According to r2SCAN+rVV10, a slab of GaN(0001) passivated with NH2 on ¾ of its uppermost Ga atoms and NH3 on the remaining ¼, after one-for-one replacement of NH2 by Br to a coverage of 8.6 Br/nm² (1.05 nm² slab cell) (remark: a rebuilt layer, which a real surface needn't reach; from a provisional projection; the polar slab has an unscreened field) has a mean Br-Ga ICOHP (added Br bonded to 1 Ga) of -6.13 eV and a mean Br-Ga bond order ICOBI (added Br bonded to 1 Ga) of 0.85.